{"formula": "the reaction Mo(EtCp)* + O* → Mo(cyclo[C(CHCH3)CHCHCHCH])* + OH* on Mo(110)", "xc": "RPBE//rev-vdW-DF2", "remark": "this method puts whole depositions too far uphill", "reaction energy (each species adsorbed separately) [eV]": 0.71}
{"formula": "elementary step NH3* + O* ⟶ NH2* + OH* on O-precovered Ir(111) at 7.8 O per nm²", "case": "surface cell area 1.03 nm²", "xc": "harmonic transition-state theory on RPBE//rev-vdW-DF2", "log10 of the forward rate constant in s⁻¹ (200 °C, per site at unit coverages)": 6.5, "log10 of the forward rate constant in s⁻¹ (300 °C, per site at unit coverages)": 7.8, "log10 of the forward rate constant in s⁻¹ (400 °C, per site at unit coverages)": 8.7, "log10 of the backward rate constant in s⁻¹ (300 °C, per site at unit coverages)": 13.1}
{"formula": "amorphous Si3N4 with 4.3 NH2 and 4.3 NH per nm²", "case": "tetrakis(ethylmethylamido)hafnium adsorbed on a full inhibitor layer of butanal (bound by butanal → C4H8O*; 0.9 per nm²), 1.16 nm² cell", "xc": "r²SCAN+rVV10", "remark": "crowded by its periodic images; one patch of a glass that a learned potential made; the slab has a lower form", "shortest distance from the molecule's N to the surface's H [Å]": 2.33, "height of the precursor's Hf above the undisturbed layer's top heavy atom [Å]": -1.1, "net Bader charge of the adsorbed molecule [e]": 0.00}
{"formula": "an adlayer of CO on Co(0001)", "case": "0.85 nm² cell", "xc": "rev-vdW-DF2", "remark": "not checked against measurements; the surface itself rearranges; a forced packing, past saturation", "mean adsorption energy per adsorbate (negative if bound) (16.5 per nm²) [eV]": -1.09}